{"formula": "trigonal HfSi3C4", "sg": "P3m1", "xc": "r2SCAN", "harmonic mean of the directional hole effective masses [mₑ]": 0.412}
{"formula": "orthorhombic SnGe3Si2N8", "sg": "Imm2", "case": "+2% isotropic strain within the (001) plane", "xc": "PBE", "harmonic mean of the directional hole effective masses [mₑ]": 0.924}